At the r2SCAN+rVV10 level, neutral antisite In on the Ga sublattice (In_Ga) (site 1 of 3) in GaInAsSb (Cm) (36-atom supercell) shows a calculated gap between filled and empty levels of 0.000 eV.